Computed values

Task: estimate the MACE-MPA-0 (machine-learned potential) result for TiZrSb (space group I4mm).
Answer: volume 20.1 Å³ per atom